| Formula | System | Method | Remark | Result |
|---|---|---|---|---|
| free-standing (001) slab of polar orthorhombic (Pca21) ZrO<sub>2</sub> with 6 cation layers | P ∥ c, 1×2 lateral cell, 2 OH⁻ on the positive end and 2 H⁺ on the negative end, 1 Zr replaced by Y with 1 H_i per 53 Å² cell, dopants in cation layer 1 counted from the negative face | PBEsol on r2SCAN+rVV10 geometries | not checked against measurements; sensitive to the arrangement of H | change on doping in the vacuum-level step (polarization's positive face minus polarization's negative face) 0.00 eV |
| 7-cation-layer free-standing (0001) slab of hexagonal wurtzite ZnO (P63mc) | 2×2 slab, 2 OH⁻ on the positive face and 2 H⁺ on the negative face, 1 Ca on the Zn sublattice of the middle layers per 36 Å² cell | LDA on r2SCAN+rVV10 geometries | not checked against measurements; sensitive to the arrangement of H; its sign can depend on which middle layer the dopants took | change on doping in the vacuum-level step (polarization's positive face minus polarization's negative face) -0.16 eV |
| substrate-free Hf<sub>0.5</sub>Zr<sub>0.5</sub>O<sub>2</sub> film 6 cation layers thick, cut parallel to the (001) plane of the monoclinic P21/c crystal | Hf/Zr alternating planes, 2×1 cell, bare surfaces, 2 Lu_Hf and 1 V_O per 53 Å² cell, dopants in the central layers | PBEsol on r2SCAN+rVV10 geometries | not checked against measurements; its sign can depend on which middle layer the dopants took | change on doping in the vacuum-level step (face with the higher vacuum level before doping minus face with the lower vacuum level before doping) 0.14 eV |
| a free-standing (-111) film of 6 cation layers cut from monoclinic (P21/c) Hf0.5Zr0.5O2 | Hf and Zr in alternate planes, with 2 H2O taken up on each face, doped with 2 N for O and 1 O vacancy per 44 Å² cell, dopants in the outermost cation layer at the face with the higher vacuum level before doping | r2SCAN on r2SCAN+rVV10 geometries | not checked against measurements; sensitive to the arrangement of H | change on doping in the vacuum-level step (face with the higher vacuum level before doping minus face with the lower vacuum level before doping) -0.85 eV |
| substrate-free ZrO<sub>2</sub> film 6 cation layers thick, cut parallel to the (-111) plane of the monoclinic P21/c crystal | with 2 H2O taken up on each face, doped with 1 Ge for Zr per 44 Å² cell, dopants in the outermost cation layer | r2SCAN on r2SCAN+rVV10 geometries | not checked against measurements; sensitive to the arrangement of H | change on doping in the vacuum-level step (face near the dopants minus far face) -0.42 eV |
| free-standing (001) slab of polar orthorhombic (Pca21) ZrO<sub>2</sub> with 6 cation layers | bulk polarization along c, 1×2 supercell (53 Å²) containing 1 Mg in place of Zr in the central layers and 1 O vacancy, with 2 OH⁻ bound to the positive termination and as many H⁺ to the negative | PBEsol on r2SCAN+rVV10 geometries | not checked against measurements; the doped film is only metastable; includes a rearrangement of a face; sensitive to the arrangement of H; its sign can depend on which middle layer the dopants took | change on doping in the vacuum-level step (polarization's positive face minus polarization's negative face) -1.29 eV |
| free-standing (001) slab of polar orthorhombic (Pca21) ZrO<sub>2</sub> with 6 cation layers | bulk polarization along c, 1×2 supercell (53 Å²) containing 2 Ga in place of Zr in the central layers and 1 O vacancy, with 2 OH⁻ bound to the positive termination and as many H⁺ to the negative | r2SCAN+rVV10 | not checked against measurements; the doped film is only metastable; includes a rearrangement of a face; sensitive to the arrangement of H; its sign can depend on which middle layer the dopants took | change on doping in the vacuum-level step (polarization's positive face minus polarization's negative face) -0.84 eV |
| free-standing (111) slab of polar orthorhombic (Pca21) ZrO<sub>2</sub> with 6 cation layers | polar axis c, with 1 × (OH⁻ added on the positive face and H⁺ added on the negative face), doped with 1 Al for Zr and 1 interstitial H per 46 Å² cell, dopants in the middle layers | PBEsol on r2SCAN+rVV10 geometries | not checked against measurements; sensitive to the arrangement of H; its sign can depend on which middle layer the dopants took | change on doping in the vacuum-level step (polarization's positive face minus polarization's negative face) -0.14 eV |
| a free-standing (111) film of 6 cation layers cut from polar orthorhombic (Pca21) HfO2 | polar axis c, with 1 × (OH⁻ added on the positive face and H⁺ added on the negative face), doped with 2 La for Hf and 1 O vacancy per 45 Å² cell, dopants in the outermost cation layer at the polarization's negative face | r2SCAN on r2SCAN+rVV10 geometries | not checked against measurements; includes a lasting rearrangement of the host; sensitive to the arrangement of H | change on doping in the vacuum-level step (polarization's positive face minus polarization's negative face) 0.67 eV |
| free-standing (001) slab of polar orthorhombic (Pca21) Hf<sub>0.5</sub>Zr<sub>0.5</sub>O<sub>2</sub> with 6 cation layers | P ∥ c, Hf/Zr layer-ordered, 1×2 supercell, passivated by 2 OH⁻ on the +P face and 2 H⁺ on the −P face, 1 Ba_Hf + 1 V_O per 53 Å², dopants in the top cation layer of the +P face | r2SCAN+rVV10 | not checked against measurements; includes a lasting rearrangement of the host; sensitive to the arrangement of H | change on doping in the vacuum-level step (polarization's positive face minus polarization's negative face) 0.23 eV |
| free-standing (001) slab of polar orthorhombic (Pca21) Hf<sub>0.5</sub>Zr<sub>0.5</sub>O<sub>2</sub> with 6 cation layers | polar axis c, Hf and Zr in alternate planes, 1×2 cell, with 2 × (OH⁻ added on the positive face and H⁺ added on the negative face), doped with 1 Ta for Hf and 1 N for O per 53 Å² cell, dopants in the middle layers | PBEsol on r2SCAN+rVV10 geometries | not checked against measurements; sensitive to the arrangement of H; its sign can depend on which middle layer the dopants took | change on doping in the vacuum-level step (polarization's positive face minus polarization's negative face) -0.05 eV |
| free-standing (111) slab of polar orthorhombic (Pca21) HfO<sub>2</sub> with 6 cation layers | polar axis c, 1 by 2 cell, positive face plus 2 OH⁻, negative face plus 2 H⁺, Si for Hf (1) per 90 Å² cell, middle-layer dopants | LDA on r2SCAN+rVV10 geometries | not checked against measurements; sensitive to the arrangement of H; its sign can depend on which middle layer the dopants took | change on doping in the vacuum-level step (polarization's positive face minus polarization's negative face) -0.10 eV |
| free-standing (111) slab of polar orthorhombic (Pca21) ZrO<sub>2</sub> with 6 cation layers | polar axis c, with 1 × (OH⁻ added on the positive face and H⁺ added on the negative face), doped with 1 Si for Zr per 46 Å² cell, dopants in the outermost cation layer at the polarization's negative face | r2SCAN+rVV10 | not checked against measurements; includes a lasting rearrangement of the host; sensitive to the arrangement of H | change on doping in the vacuum-level step (polarization's positive face minus polarization's negative face) -0.79 eV |
| free-standing (001) slab of polar orthorhombic (Pca21) Hf<sub>0.5</sub>Zr<sub>0.5</sub>O<sub>2</sub> with 6 cation layers | P ∥ c, Hf/Zr layer-ordered, 1×2 supercell, passivated by 2 OH⁻ on the +P face and 2 H⁺ on the −P face, 1 Mg_Hf + 1 V_O per 53 Å², dopants in the central layers | r2SCAN+rVV10 | not checked against measurements; the doped film is only metastable; includes a rearrangement of a face; sensitive to the arrangement of H; its sign can depend on which middle layer the dopants took | change on doping in the vacuum-level step (polarization's positive face minus polarization's negative face) -0.37 eV |
| free-standing (001) slab of polar orthorhombic (Pca21) Hf<sub>0.5</sub>Zr<sub>0.5</sub>O<sub>2</sub> with 6 cation layers | P ∥ c, Hf/Zr layer-ordered, 1×2 supercell, passivated by 2 OH⁻ on the +P face and 2 H⁺ on the −P face, 2 Ga_Hf + 1 V_O per 53 Å², dopants in the central layers | LDA on r2SCAN+rVV10 geometries | not checked against measurements; the doped film is only metastable; includes a lasting rearrangement of the host; includes a rearrangement of a face; sensitive to the arrangement of H; its sign can depend on which middle layer the dopants took | change on doping in the vacuum-level step (polarization's positive face minus polarization's negative face) -1.04 eV |
| free-standing (001) slab of polar orthorhombic (Pca21) HfO<sub>2</sub> with 6 cation layers | polar axis c, 1×2 cell, 2 OH⁻ on the positive face and 2 H⁺ on the negative face, co-doped with 1 Ta for Hf and 1 N for O per 52 Å² cell, dopants in the outermost cation layer at the negative face | r2SCAN+rVV10 | not checked against measurements; sensitive to the arrangement of H | change on doping in the vacuum-level step (polarization's positive face minus polarization's negative face) -1.15 eV |
| free-standing (001) slab of polar orthorhombic (Pca21) ZrO<sub>2</sub> with 6 cation layers | polar axis along c, 1×2 supercell (53 Å²) with 2 OH⁻ adsorbed on the positive surface and 2 H⁺ on the negative surface, 2 Dy substituting for Zr and 1 oxygen vacancy, dopants in the outermost cation layer of the positive polar surface | r2SCAN on r2SCAN+rVV10 geometries | not checked against measurements; includes a lasting rearrangement of the host; sensitive to the arrangement of H | change on doping in the vacuum-level step (polarization's positive face minus polarization's negative face) 0.25 eV |